DFT results

formula; symmetry; case; method; remark; result
monoclinic Fe7Ni3(100) surface; No. 12; 12.6 Å thick film; PBEsol; -; "average nearest-neighbor distance ⟨d_NN⟩ 2.434 Å; z_max − z_min of the slab's atomic positions 11.31 Å; minimum interatomic distance 2.409 Å"
PtPd2Cu; Cmcm; (001) surface, 9.6 Å film; r2SCAN; -; "average nearest-neighbor distance ⟨d_NN⟩ 2.626 Å; z_max − z_min of the slab's atomic positions 7.727 Å; minimum interatomic distance 2.566 Å"
TaRu5Si4; -; (101) film, about 9 Å thick (on the ordered crystal's own axes), with Co for the outermost Ru; PBEsol; -; "average nearest-neighbor distance ⟨d_NN⟩ 2.425 Å; distance between the outermost atomic planes 7.585 Å; substituent–host NN distance in the slab 2.329 Å"
ZrNbMn2; P4/mmm; (110) surface, 6.5 Å film; PBEsol; -; "average nearest-neighbor distance ⟨d_NN⟩ 2.590 Å; z_max − z_min of the slab's atomic positions 4.768 Å; minimum interatomic distance 2.497 Å"
rhombohedral Ca4PdAu2Ag(11-20) surface; No. 166; 10.1 Å thick film; r2SCAN; -; "average nearest-neighbor distance ⟨d_NN⟩ 2.951 Å; z_max − z_min of the slab's atomic positions 8.024 Å; minimum interatomic distance 2.868 Å"
Cu5In; P-62m; (10-10) surface, 15.9 Å film; r2SCAN; -; "average nearest-neighbor distance ⟨d_NN⟩ 2.528 Å; z_max − z_min of the slab's atomic positions 14.39 Å; minimum interatomic distance 2.409 Å"
monoclinic AgBi2S3Cl(010) surface; No. 11; 9.9 Å thick film; PBEsol; -; "average nearest-neighbor distance ⟨d_NN⟩ 2.551 Å; z_max − z_min of the slab's atomic positions 8.874 Å; minimum interatomic distance 2.378 Å"
Pd4AgSn; -; (100) film, ~8 Å thick, indexed on the ordered crystal's axes, outermost Pd replaced by Au; PBEsol; -; "average nearest-neighbor distance ⟨d_NN⟩ 2.779 Å; distance between the outermost atomic planes 7.206 Å; substituent–host NN distance in the slab 2.793 Å"
monoclinic Ga2SSe2(010) surface; No. 8; 9.4 Å thick film; HSE06; -; "average nearest-neighbor distance ⟨d_NN⟩ 2.297 Å; z_max − z_min of the slab's atomic positions 9.535 Å; minimum interatomic distance 2.172 Å"
RuRh4Pt4; -; (100) film, ~8 Å thick, indexed on the ordered crystal's axes, outermost Pt replaced by Co; PBEsol; -; "average nearest-neighbor distance ⟨d_NN⟩ 2.543 Å; distance between the outermost atomic planes 6.501 Å; substituent–host NN distance in the slab 2.519 Å"
Mn2GeO4; Pbam; (010) surface, 13.9 Å film; HSE06; not the ground state; "average nearest-neighbor distance ⟨d_NN⟩ 1.944 Å; z_max − z_min of the slab's atomic positions 12.57 Å; minimum interatomic distance 1.837 Å"
NbV2C2; R-3m; (11-20) surface, 10.5 Å film; PBEsol; -; "average nearest-neighbor distance ⟨d_NN⟩ 2.002 Å; z_max − z_min of the slab's atomic positions 9.014 Å; minimum interatomic distance 1.898 Å"
orthorhombic MnAlSi(010) surface; No. 62; 6.0 Å thick film; PBEsol; -; "average nearest-neighbor distance ⟨d_NN⟩ 2.448 Å; z_max − z_min of the slab's atomic positions 4.805 Å; minimum interatomic distance 2.422 Å"
tetragonal CsCuCoS2(100) surface; No. 119; 3.8 Å thick film; PBEsol; -; "average nearest-neighbor distance ⟨d_NN⟩ 2.388 Å; z_max − z_min of the slab's atomic positions 4.430 Å; minimum interatomic distance 2.099 Å"
LaYAgZn; F-43m; (110) surface, 15.5 Å film; r2SCAN; -; "average nearest-neighbor distance ⟨d_NN⟩ 3.077 Å; z_max − z_min of the slab's atomic positions 13.41 Å; minimum interatomic distance 3.016 Å"
tetragonal Zn2SnSiAs4(100) surface; No. 121; 8.5 Å thick film; HSE06; -; "average nearest-neighbor distance ⟨d_NN⟩ 2.441 Å; z_max − z_min of the slab's atomic positions 8.559 Å; minimum interatomic distance 2.384 Å"